Computed values

compound  symmetry  theory  result
Rh2HfSi  Cmcm  r2SCAN  reflectance at 450 nm 49 %; reflectance at 550 nm 51 %; reflectance at 633 nm 54 %; reflectance at 650 nm 53 %
Ti₄NiCu  P4/mmm, #123  r2SCAN  formation energy -0.2 eV atom⁻¹
Cs₂PbCd₂Te₄  C2/m, #12  r²SCAN + SOC  spin splitting of the valence band 0.00 meV; valence-band spin-splitting strength αv 0.00 eV Å; spin splitting ΔCB 0.00 meV; spin-splitting parameter α of the conduction band 0.00 eV Å
Li2BeH4  P21/c  r2SCAN  energy spacing of the two uppermost valence bands 0.00 eV